Q: What does r2SCAN give for TlAg(CO3)2 [R-3]?
A: The elastic constant C11 is 131 GPa, the elastic constant C12 is 75.7 GPa, the elastic constant C13 is 61.8 GPa, the elastic constant C33 is 71.9 GPa, the elastic constant C44 is 17.9 GPa and the elastic constant C14 is 6.1 GPa.

Q: What does r²SCAN+rVV10 give for BiUTe [P4/nmm]?
A: The elastic constant C11 is 105 GPa, the elastic constant C12 is 65.7 GPa, the elastic constant C13 is 27.6 GPa, the elastic constant C33 is 106 GPa, the elastic constant C44 is 32.3 GPa and the elastic constant C66 is 63.7 GPa.

Q: What does r2SCAN give for Ca3TeO4Br2 [Amm2]?
A: The elastic constant C44 is 2.6 GPa, the elastic constant C55 is 1.9 GPa and the elastic constant C66 is 36.9 GPa.

Q: What does r²SCAN+rVV10 give for Y8BTe4Se3 [R-3m]?
A: The elastic constant C11 is 131 GPa, the elastic constant C12 is 35.5 GPa, the elastic constant C13 is 51.8 GPa, the elastic constant C33 is 121 GPa, the elastic constant C44 is 58.0 GPa and the elastic constant C14 is -19.4 GPa.